DFT results

With DD-RSH-CAM, we obtain for C on Mg's site in rutile MgF2 [P42/mnm] a shortest C–F bond length, q = -1 of 1.19 Å, an off-center distance of the C dopant, charge state -1 of 1.62 Å, a shortest C–F bond length, q = -2 of 1.28 Å, an off-center distance of the C dopant, charge state -2 of 1.79 Å, a shortest C–F bond length, q = -3 of 1.49 Å and an off-center distance of the C dopant, charge state -3 of 2.11 Å.